Simulation summary

Al2 As1 Sb1 in No. 160; DFT (PBE); hole conductivity effective mass (directional harmonic mean) 0.179 m_e; VRH shear modulus G 33.06 GPa; isotropic Young's modulus in the Voigt–Reuss–Hill (VRH) scheme 82.91 GPa; elastic constant C11 104.7 GPa; elastic constant C12 33.30 GPa
KScSn2O6 in Pmm2, -0.75% biaxial strain in the (010) plane; DFT (PBE) (remark: doubtful); hole conductivity effective mass (directional harmonic mean) 3.008 m_e
Ge1 N8 Si3 Sn2 in No. 6; DFT (PBE) (remark: doubtful); hole conductivity effective mass (directional harmonic mean) 2.479 m_e
Mg2Cd4S3Se3 in P3m1, at 6 GPa; r2SCAN meta-GGA; hole conductivity effective mass (directional harmonic mean) 0.463 m_e
Ge2 S1 Se1 in No. 31; r2SCAN meta-GGA; hole conductivity effective mass (directional harmonic mean) 0.297 m_e
ZnSnO2 in P4mm; vdW-DF-cx; hole conductivity effective mass (directional harmonic mean) 1.107 m_e
KBiSn2O6 in P4/mmm; DFT (PBEsol) (remark: doubtful); hole conductivity effective mass (directional harmonic mean) 1.573 m_e
ZB indium(III) phosphide, -2% isotropic strain within the (001) plane; WC; hole conductivity effective mass (directional harmonic mean) 0.074 m_e [measured: unstrained InP (F-43m): hole mass = 0.64 m_e (weighted average)]
Al4 S1 Se3 in No. 156; r2SCAN+D4; hole conductivity effective mass (directional harmonic mean) 0.573 m_e
Ca1 O6 Sn2 Sr1 in No. 123; DFT (PBE) (remark: doubtful); hole conductivity effective mass (directional harmonic mean) 1.027 m_e
Hf2 O8 Si1 Ti1 in No. 119, [110]–[001] shear strain: +2.4%; LAK; hole conductivity effective mass (directional harmonic mean) 4.554 m_e; strain energy 1.353 meV per atom; shear stress 1.307 GPa
Al2 Ba1 Hf1 O6 in No. 121; r2SCAN meta-GGA; hole conductivity effective mass (directional harmonic mean) 1.018 m_e
MgO in Fm-3m, -1.6% biaxial strain in the (001) plane; r2SCAN meta-GGA; hole conductivity effective mass (directional harmonic mean) 1.000 m_e
Al3 As2 Ga3 Sb4 in No. 25; r2SCAN meta-GGA; hole conductivity effective mass (directional harmonic mean) 0.143 m_e
Sn3SiO8 in C2/m; GLLB-SC; hole conductivity effective mass (directional harmonic mean) 1.770 m_e
Mo1 S4 W1, freestanding sheet; GLLB-SC (remark: doubtful); hole conductivity effective mass (directional harmonic mean) 2.279 m_e
Bi1 F4 K1 in No. 166; DFT-LDA (remark: doubtful); hole conductivity effective mass (directional harmonic mean) 4.427 m_e
O4 Si1 Sn1 in No. 4, external pressure of 1.5 GPa; DFT (PBE); hole conductivity effective mass (directional harmonic mean) 4.481 m_e
Br1 Cs1 F1 in No. 139, -0.75% isotropic strain within the (001) plane; DFT (PBE); hole conductivity effective mass (directional harmonic mean) 2.808 m_e; strain energy 0.438 meV per atom; avg. in-plane stress (+ = tension) -0.319 GPa
Cu7 In1 O4 in No. 12; DFT (PBE); hole conductivity effective mass (directional harmonic mean) 1.453 m_e
Br1 Na2 P1 Tl2 in No. 99; DFT (PBE) (remark: doubtful: the gap is so narrow that the bands may be inverted); hole conductivity effective mass (directional harmonic mean) 0.569 m_e
Al1 In1 S3 in No. 8; DFT (PBEsol); hole conductivity effective mass (directional harmonic mean) 0.998 m_e
Mg2Zn3O5 in Imm2, +3% biaxial strain in the (010) plane; DFT (PBEsol) (remark: doubtful); hole conductivity effective mass (directional harmonic mean) 0.729 m_e
Br12 Cs4 Nb1 Tl1 in No. 166; DFT-LDA (remark: doubtful); hole conductivity effective mass (directional harmonic mean) 1.596 m_e
Hf1 S8 Ti2 Zr1 in No. 6, -2.4% isotropic strain within the (001) plane; GFN1-xTB (tight binding) (remark: doubtful: it relaxed to a cell whose proportions differ from the given one's by over 8%); hole conductivity effective mass (directional harmonic mean) 0.806 m_e; strain energy 9.283 meV per atom; avg. in-plane stress (+ = tension) -3.469 GPa
Cu3 Nb1 S2 Se2 in No. 35, +1% isotropic strain within the (001) plane; DFT-LDA; hole conductivity effective mass (directional harmonic mean) 0.656 m_e
B1 N2 Sc1 in No. 8, external pressure of 12 GPa; rev-vdW-DF2 (remark: doubtful: the gap is so narrow that the bands may be inverted); hole conductivity effective mass (directional harmonic mean) 0.849 m_e
LaTeCl in P4/nmm, -2.4% uniaxial strain along [110]; SCAN; hole conductivity effective mass (directional harmonic mean) 0.536 m_e; strain energy 5.429 meV per atom; σ (uniaxial, tension positive) -2.551 GPa
ZrGeO4 in P-4m2; GLLB-SC (remark: doubtful); hole conductivity effective mass (directional harmonic mean) 1.783 m_e
Ga1 N6 Sc5 in No. 12; r2SCAN meta-GGA; hole conductivity effective mass (directional harmonic mean) 0.436 m_e
Al5 B1 N6 in No. 146; r2SCAN+rVV10; hole conductivity effective mass (directional harmonic mean) 0.705 m_e
Al1 Ga1 Li2 O4 in No. 12, -1.5% isotropic strain within the (010) plane; DFT (PBEsol) (remark: doubtful); hole conductivity effective mass (directional harmonic mean) 1.628 m_e